{"formula": "α-cristobalite SiO2(101) (4.9 single silanols nm⁻²) following replacement of 4.9 OH nm⁻² by Cl", "case": "1.63 nm² cell", "xc": "r2SCAN+rVV10", "E_HOMO of the slab (vs. vacuum level) [eV]": -8.56, "LUMO energy of the slab with respect to the vacuum level [eV]": -1.79}
{"formula": "H-passivated Si(111) with a single H on every outermost Si atom", "case": "reaction Si-H* + SiH2(NEt2)2 → Si-SiH2(NEt2)* + HNEt2 (ligand exchange on a hydrogen-ended surface), 1.15 nm² cell", "xc": "r2SCAN+rVV10", "remark": "its k-points omit Γ, so the gap may be too wide", "ε_HOMO of the starting slab relative to the vacuum level [eV]": -5.05, "slab ε_LUMO referenced to the vacuum level (before reaction) [eV]": -3.62, "ε_HOMO of the product slab relative to the vacuum level after removal of any volatile product [eV]": -4.67, "lowest unoccupied orbital energy of the slab on the vacuum scale after the step, once any gaseous product has left [eV]": -3.25}
{"formula": "a-Si3N4 with 4.3 NH2/nm² and 4.3 NH/nm²", "case": "etch step (*N)Si(OH)3 + H2O(g) → *NH + Si(OH)4(g) (H2O breaking the last Si-N back bond; once the site has reacted with 2 H2O), at the Si that starts bonded to O at 1.62, O at 1.64, O at 1.64 and N at 1.75 Å, whose 1.75 Å bond breaks, 1.16 nm² cell", "xc": "r2SCAN+rVV10", "remark": "its edge-sharing tetrahedra may be unusually reactive; one patch of a glass that a learned potential made; one site of one small amorphous model; the surface is metastable, as it has a lower form", "position of the slab's highest occupied electronic level after the step and loss of any gaseous product (vacuum level set to zero) [eV]": -4.65, "lowest unoccupied orbital energy ε_LUMO of the slab relative to E_vac (post-step, any volatile product removed) [eV]": -0.78, "Δμ_⊥ per cell (outward positive, post-step minus pre-step surface, any gas product gone) [e Å]": 0.43}
{"formula": "a-HfO2 (6.7 OH/nm²)", "case": "full inhibitor layer of ethanethiol (bound by EtSH + OH* → C2H5S* + H2O), 1.19 nm² cell, 3.3 molecules per nm²", "xc": "r2SCAN+rVV10", "remark": "one patch of a glass that a learned potential made", "absolute energy of the slab's highest occupied level (vs. vacuum) [eV]": -5.71, "lowest unoccupied level of the slab relative to vacuum [eV]": -1.82}